First-principles data

[r2SCAN+rVV10 with HSE06 band edges] P4/nmm NdOCl(001) on P63/mmc MoSe2(0001), fit 2 (remark: 4f levels left out): VBO (NdOCl relative to MoSe2) = -2.57 eV, CBO (NdOCl relative to MoSe2) = 1.97 eV